Calculated properties

L12 Cu<sub>3</sub>Pd [Pm-3m], biaxially strained by -2% in the (001) plane
functional: DFT (PBEsol)
density of states within about 0.2 eV of the Fermi level: 0.364 states/eV per atom
energy relative to the unstrained cell: 5.991 meV/atom
mean in-plane stress, positive in tension: -4.054 GPa

cubic LaNi<sub>2</sub> [Fd-3m], using the ZrNi<sub>2</sub> cell parameters
functional: DFT-LDA
density of states within about 0.2 eV of the Fermi level: 0.599 states/eV per atom
largest spin moment on one atom: 0.000 μB

MoTe2, sheet, +1% uniaxial strain in its plane, at right angles to a shortest lattice vector
functional: DFT-LDA
remark: doubtful
density of states within about 0.2 eV of the Fermi level: 0.233 states/eV per atom

CdZn9 [Amm2]
functional: optB86b-vdW
density of states within about 0.2 eV of the Fermi level: 0.251 states/eV per atom

orthorhombic Cu<sub>5</sub>Pt [Cmmm], uniaxial strain ∥ [001]: -2%
functional: r2SCAN meta-GGA
density of states within about 0.2 eV of the Fermi level: 0.289 states/eV per atom
energy relative to the unstrained cell: 1.627 meV/atom
uniaxial stress, positive in tension: -1.656 GPa

monoclinic Ag<sub>2</sub>Al<sub>5</sub>Cu<sub>2</sub>Rh [Cm], +3% [001]/[010] shear strain
functional: DFT (PBE)
density of states within about 0.2 eV of the Fermi level: 0.262 states/eV per atom
energy relative to the unstrained cell: 2.071 meV/atom
shear stress: 1.409 GPa

monoclinic CGeSi<sub>2</sub> [Cm]
functional: DFT (PBE)
density of states within about 0.2 eV of the Fermi level: 0.127 states/eV per atom

B2 CuY
functional: DFT (PBEsol)
density of states within about 0.2 eV of the Fermi level: 0.597 states/eV per atom
mean Fermi velocity: 5.725 10⁵ m/s

rhombohedral Fe<sub>2</sub>Ni<sub>3</sub> [R-3m], +1.5% equibiaxial strain in (0001), other strain components zero
functional: DFT (PBE)
density of states within about 0.2 eV of the Fermi level: 1.139 states/eV per atom
spin polarisation near the Fermi level: -69.89 %
largest spin moment on one atom: 2.566 μB

tetragonal HgRu<sub>2</sub>Si [P4/mmm], uniaxial strain ∥ [110]: +2.4%
functional: revPBE
density of states within about 0.2 eV of the Fermi level: 1.070 states/eV per atom
mean Fermi velocity: 3.102 10⁵ m/s

In [P63/mmc]
functional: DFT (PBEsol)
density of states within about 0.2 eV of the Fermi level: 0.452 states/eV per atom
mean Fermi velocity: 11.95 10⁵ m/s

trigonal Br<sub>2</sub>Cu<sub>3</sub>I [P-3m1]
functional: DFT (PBE)
remark: doubtful
density of states within about 0.2 eV of the Fermi level: 0.108 states/eV per atom

rhombohedral Co<sub>3</sub>RuSi<sub>4</sub> [R3]
functional: DFT (PBEsol)
density of states within about 0.2 eV of the Fermi level: 0.712 states/eV per atom
spin polarisation near the Fermi level: -15.77 %
largest spin moment on one atom: 0.118 μB

Heusler MnNi<sub>2</sub>Sn
functional: RPBE
density of states within about 0.2 eV of the Fermi level: 0.640 states/eV per atom
mean Fermi velocity: 4.616 10⁵ m/s
spin polarisation near the Fermi level: -25.99 %
largest spin moment on one atom: 3.527 μB

hexagonal Ge<sub>3</sub>Pb [P-6m2], using the SnGe<sub>3</sub> cell parameters
functional: DFT (PBE)
density of states within about 0.2 eV of the Fermi level: 0.140 states/eV per atom

hexagonal Au<sub>2</sub>PdSn [P-6m2]
functional: DFT-LDA
density of states within about 0.2 eV of the Fermi level: 0.470 states/eV per atom